1. CaTiO$_3$ perovskite with 2 Ca→K and 2 Ti→Ta substitutions per 8 formula units, one SQS realization, σ = 0, space group Cc: r2SCAN+rVV10 (remark: not checked against measurements) effective coordination number (ECN) of calcium 8, Δr$_{max}$(Ca) from the ideal site 0.36 Å, ⟨Ti–X⟩ bond length 1.942 Å, smallest nearest-neighbor distance around Ti 1.812 Å, effective coordination number (ECN) of titanium 5.6, Δr$_{max}$(Ti) from the ideal site 0.17 Å
2. SiCl$_2$F$_2$(ads) on HfSi(210) (Si-term., b < c < a): r2SCAN+rVV10//rev-vdW-DF2 (remark: the same calculation in rev-vdW-DF2 missed its lab check on binding energies) harmonic Gibbs free energy of adsorption at 10 Pa and 200 °C 0.62 eV, harmonic Gibbs free energy of adsorption at 10 Pa and 300 °C 0.86 eV, harmonic Gibbs free energy of adsorption at 10 Pa and 400 °C 1.09 eV
3. a-In-Zn-O (cation ratio In:Zn = 5:1), In atom (bonded to 5 O; 2.69 Å from the defect) at interstitial H (charge +1; as a hydroxyl; nearest metals In at 2.5 Å, In at 2.6 Å, In at 2.7 Å, In at 2.8 Å and Zn at 2.9 Å): r2SCAN (remark: not checked against measurements; a learned potential made the glass; without the cell's charged background, about 0.2 eV higher per unit of positive charge; with the core hole its sign may differ) initial-state indium 1s core-electron binding energy minus its mean value in the film without defects 0.41 eV, initial-state contribution to the In 1s binding energy shift, referenced to the same atom with no defect present -0.08 eV
4. [Pt(C$_{10}$H$_{12}$N$_2$O$_8$)]²⁻ in aqueous solution, square planar, singlet, ligand bound by 2 amine N and 2 carboxyl O; ligand, in any protonation state: ethylenediaminetetraacetate: B3LYP-D4/C-PCM with no outer waters highest ν$_{harm}$ 3176 cm-1
5. bare bixbyite Y2O3(111), surface Y atom (bonded to 5 O, and to O of the adsorbate; 1.2 Å below the adsorbate-free surface's top heavy atom; one of 2 alike) beside intact adsorbed HCOOH, coverage 0.52 per nm²: PBEsol ΔSCF on r2SCAN+rVV10 geometries (remark: its lab check passed, but had no case like this; its calibration, in a metal, may not carry over; at best metastable, as a reacted form is lower; less sure for a transition metal in a compound) E$_B$(Y 3d5/2) (adsorbate-free surface E$_{vac}$ = 0, calibrated to one experimental line) 160.86 eV
6. H$_3$O⁺-mediated Cd–Se bond hydrolysis in Cd(OH)(H$_2$O)$_2$–SeH (CdSe cluster model) in aqueous solution, 3 more waters included explicitly, 1 mol dm⁻³ etchant, proceeds by hydrolysis: ωB97M-V/SMD//B3LYP-D4 (remark: this method missed its lab check; a structure keeps a stray imaginary mode; includes the metal's uptake of water; the metal may hold too few waters) Gibbs energy of the transition state relative to the separated reactants (2 Cd-O bonds form and Cd-Se breaks, 25 °C) -7.8 kJ/mol
7. a-InGaZnO$_4$, In atom (bonded to 6 O; 3.53 Å from the defect) at interstitial H (charge -1; as H on metal; nearest metals Zn at 1.6 Å, In at 1.9 Å, Zn at 2.5 Å, Ga at 3.5 Å and Ga at 3.5 Å): r2SCAN (remark: such values missed their lab check, which had only other elements; a learned potential made the glass; usually not the lowest form at this charge) quadrupole coupling constant C_Q of ¹¹⁵In 228 MHz, electric-field-gradient (EFG) asymmetry η 0.86
8. clean Ir(111), Cl atom (bonded to W, and to Ir of the surface; Cl-W 2.55 Å, Cl-surface Ir 2.40 Å; one of 2 alike) of intact adsorbed WOCl4, coverage 0.98 × 10¹⁴ cm⁻²: r2SCAN+rVV10 (remark: partly dissociated, with a bond stretched by over 18%; at best metastable, as a reacted form is lower) height z (z = 0 at the top heavy atom of the adsorbate-free surface) 2.4 Å
9. reaction SiH$_3$CH$_3$* → CH$_3$* + SiH$_3$* on the Ni/Si termination of NiSi(111) precovered by CO at 8.6 per nm², A = 1.16 nm²: RPBE//rev-vdW-DF2 (remark: not checked against measurements; the surface itself rearranges; the layer rearranges into a higher form than its reference, and a lower one may exist) surface reaction energy ΔE, each adsorbate in its own cell -0.03 eV
10. cubic rhodium aluminide [#221], vacancy-mediated manganese diffusion, substituting for Al, as a complex with a vacant Al site: optB86b-vdW on r2SCAN geometries (remark: not checked against measurements) vacancy–solute binding energy, positive for attraction -0.07 eV
11. As on Si's site near the interface of pseudomorphic Si0.75Ge0.25 on Si(001), 2.0 Å from interface 1 into the Si, bonded to 4 Si atoms: HISS (remark: one site in one model; shallow levels aren't counted) charge state with the lowest formation energy at every Fermi level in the Si$_{0.75}$Ge$_{0.25}$ gap 1 e
12. β-gallium sesquioxide [#12], fluorine–titanium defect pair (F$_\text{O}$–Ti$_\text{Ga}$), charge +1, spin 1/2, on the O site with 3 Ga at a mean 1.91 Å and the Ga site with 6 O at a mean 2.00 Å, about C1 symmetry, nucleus: Ga with 4 O at 1.83 to 1.86 Å, 3.34 Å from the atom with the most spin: DD-PBE0 on HSE06 geometries (remark: the sign means little, as η is near 1) C$_Q$(⁶⁹Ga) 15.9 MHz
13. monoclinic AlCu [#12], stoichiometric composition, β = 125°: r2SCAN + transition-state theory with r2SCAN vibrations (remark: this method missed its lab check on diffusion in compounds; leaves out a mechanism that could be faster; a lower path may exist) D$_0$ of Al for net transport (not tracer), ∥ c 0.5 cm²/s, activation volume ΔV* of the net-transport diffusion coefficient of Al along c (not the tracer coefficient) 0.56 atomic volumes
14. a-Ga-Zn-O (cation ratio Ga:Zn = 1:1), O atom (bonded to 1 Ga and 2 Zn; 3.83 Å from the defect) at interstitial H (charge +1; as a hydroxyl; nearest metals Zn at 2.5 Å, Ga at 2.5 Å, Zn at 2.5 Å, Zn at 2.6 Å and Ga at 2.8 Å): HSE06 on r2SCAN geometries (remark: such values missed their lab check; a learned potential made the glass; includes a lasting rearrangement of the glass) ¹⁷O NMR quadrupolar coupling parameter C_Q 5.28 MHz
15. gas-phase ligand-exchange reaction AlH(CH$_3$)$_2$ + GeH$_4$ → AlH$_2$(CH$_3$) + GeH$_3$CH$_3$: PBE0-D3(BJ)//ωB97X-D3(BJ) (remark: not checked against measurements) ΔH‡ (298 K, singlet path, vs. separated reactants) 98.0 kJ mol⁻¹
16. cubic carbon [#227], substitutional scandium impurity, total magnetic moment 1 μB for q = 0 and 0 μB for q = -1: DD-r2SCAN (remark: a lower electronic state was found; such barriers missed their lab check, and real ones can be far lower) Marcus barrier for hole capture in charge state -1 1.45 eV